Simulation summary

Q: What does r2SCAN+U give for La2MnO6 (space group C2/c)?
A: The rms displacement at 298 K (O, a) is 0.111 Å, the rms displacement at 298 K (O, b) is 0.109 Å and the rms displacement at 298 K (O, c) is 0.099 Å.

Q: What does DFT (r2SCAN) give for YS2 (space group C2/m)?
A: The rms displacement at 298 K (Y, a) is 0.082 Å, the rms displacement at 298 K (Y, b) is 0.088 Å, the rms displacement at 298 K (Y, c) is 0.085 Å, the rms displacement at 298 K (S, a) is 0.079 Å, the rms displacement at 298 K (S, b) is 0.098 Å and the rms displacement at 298 K (S, c) is 0.090 Å.

Task: estimate the DFT (r2SCAN) result for B13N2 (space group C2/m).
Answer: rms displacement at 298 K (B, a) 0.057 Å, rms displacement at 298 K (B, b) 0.064 Å, rms displacement at 298 K (B, c) 0.057 Å, rms displacement at 298 K (N, a) 0.054 Å, rms displacement at 298 K (N, b) 0.051 Å and rms displacement at 298 K (N, c) 0.051 Å

Q: What does DFT (r2SCAN) give for Cu2MnGeS4 (space group I-42m)?
A: The rms displacement at 298 K (Cu, c) is 0.128 Å, the rms displacement at 298 K (Cu, perpendicular to c) is 0.124 Å, the rms displacement at 298 K (Mn, c) is 0.124 Å, the rms displacement at 298 K (Mn, perpendicular to c) is 0.106 Å, the rms displacement at 298 K (Ge, c) is 0.087 Å and the rms displacement at 298 K (Ge, perpendicular to c) is 0.089 Å.

Q: What does DFT (r2SCAN) give for KBC4N4 (space group I41/a)?
A: The rms displacement at 298 K (K, c) is 0.177 Å, the rms displacement at 298 K (K, perpendicular to c) is 0.188 Å, the rms displacement at 298 K (B, c) is 0.159 Å, the rms displacement at 298 K (B, perpendicular to c) is 0.157 Å, the rms displacement at 298 K (C, c) is 0.172 Å and the rms displacement at 298 K (C, perpendicular to c) is 0.168 Å.

Q: What does DFT (r2SCAN) give for BaTm2O4 (space group Pnma)?
A: The rms displacement at 298 K (O, a) is 0.080 Å, the rms displacement at 298 K (O, b) is 0.074 Å and the rms displacement at 298 K (O, c) is 0.080 Å.

Q: What does r2SCAN+U give for SrMn6O11 (space group Cmc21)?
A: The rms displacement at 298 K (O, a) is 0.078 Å, the rms displacement at 298 K (O, b) is 0.078 Å and the rms displacement at 298 K (O, c) is 0.074 Å.

Task: estimate the r2SCAN+rVV10 result for K7Fe5S10 (space group C2/c).
Answer: rms displacement at 298 K (K, a) 0.160 Å, rms displacement at 298 K (K, b) 0.154 Å, rms displacement at 298 K (K, c) 0.148 Å, rms displacement at 298 K (Fe, a) 0.105 Å, rms displacement at 298 K (Fe, b) 0.120 Å and rms displacement at 298 K (Fe, c) 0.115 Å

Q: What does r2SCAN+rVV10 give for RbMgI3 (space group Pnma)?
A: The rms displacement at 298 K (I, a) is 0.146 Å, the rms displacement at 298 K (I, b) is 0.140 Å and the rms displacement at 298 K (I, c) is 0.141 Å.

Task: estimate the r2SCAN+rVV10 result for LaYIn2Se4 (space group P2/m).
Answer: rms displacement at 298 K (La, a) 0.093 Å, rms displacement at 298 K (La, b) 0.084 Å, rms displacement at 298 K (La, c) 0.127 Å, rms displacement at 298 K (Y, a) 0.091 Å, rms displacement at 298 K (Y, b) 0.090 Å and rms displacement at 298 K (Y, c) 0.110 Å

Q: What does r2SCAN+rVV10 give for ordered Rb0.5K0.5CdP (space group P-3m1)?
A: The rms displacement at 298 K (P, c) is 0.178 Å and the rms displacement at 298 K (P, perpendicular to c) is 0.098 Å.

Task: estimate the DFT (r2SCAN) result for Cr3AlB4 (space group Pmmm).
Answer: rms displacement at 298 K (Cr, a) 0.048 Å, rms displacement at 298 K (Cr, b) 0.050 Å, rms displacement at 298 K (Cr, c) 0.051 Å, rms displacement at 298 K (Al, a) 0.068 Å, rms displacement at 298 K (Al, b) 0.065 Å and rms displacement at 298 K (Al, c) 0.052 Å